Computed values

[r²SCAN] Ga₄Fe₅Mn (Pmmm): density ρ = 7.89 g/cc, formation energy with respect to competing phases = 93 meV atom⁻¹, E_coh per atom = 3.85 eV/atom, total DOS at the Fermi energy = 0.41 per eV per atom
[r²SCAN] Sc2Co12P7 (P-6): density ρ = 7.09 g/cc, formation energy with respect to competing phases = 1 meV atom⁻¹, E_coh per atom = 4.93 eV/atom, total DOS at the Fermi energy = 0.35 per eV per atom
[r²SCAN] Lu₂₄Sr₁₁BaO₄₈ (Imm2): density ρ = 8.47 g/cc, formation energy with respect to competing phases = 36 meV atom⁻¹, E_coh per atom = 6.71 eV/atom
[r²SCAN] Ga₂Co₅Fe (I4/mmm): density ρ = 8.78 g/cc, formation energy with respect to competing phases = 40 meV atom⁻¹, E_coh per atom = 4.38 eV/atom, total DOS at the Fermi energy = 0.37 per eV per atom
[r²SCAN] Ti₂As (I4/mmm): density ρ = 5.94 g/cc, formation energy with respect to competing phases = 5 meV atom⁻¹, E_coh per atom = 5.01 eV/atom, total DOS at the Fermi energy = 0.60 per eV per atom
[r2SCAN+rVV10] Zr₂CuS₄ (Fd3̄m): density ρ = 4.46 g/cc, formation energy with respect to competing phases = -5 meV atom⁻¹, E_coh per atom = 5.61 eV/atom, total DOS at the Fermi energy = 0.38 per eV per atom
[r²SCAN] SnAu₁₅Ag₂₀ (Pmm2): density ρ = 13.77 g/cc, formation energy with respect to competing phases = 20 meV atom⁻¹, E_coh per atom = 3.17 eV/atom, total DOS at the Fermi energy = 0.26 per eV per atom
[r²SCAN] Zn₂Ag₂Ca₃P₄ (P3̄m1): density ρ = 4.40 g/cc, formation energy with respect to competing phases = 42 meV atom⁻¹, E_coh per atom = 3.41 eV/atom
[r²SCAN] ZrCuCsSe₃ (Cmcm): density ρ = 5.36 g/cc, formation energy with respect to competing phases = -76 meV atom⁻¹, E_coh per atom = 4.32 eV/atom
[r2SCAN+rVV10] Ni₂SbSe₂ (P6₃/mmc): density ρ = 7.31 g/cc, formation energy with respect to competing phases = 29 meV atom⁻¹, E_coh per atom = 3.92 eV/atom, total DOS at the Fermi energy = 0.40 per eV per atom
[r2SCAN+rVV10] Na₂BSO₄F₃ (P1̄): density ρ = 2.78 g/cc, formation energy with respect to competing phases = -18 meV atom⁻¹, E_coh per atom = 4.80 eV/atom
[r²SCAN] Al₃BC₃ (P6₃/mmc): density ρ = 2.67 g/cc, formation energy with respect to competing phases = 6 meV atom⁻¹, E_coh per atom = 5.90 eV/atom; vs experimental value: Al3BC3 (phase not stated): density = 2.58 g/cm³ (ceramic)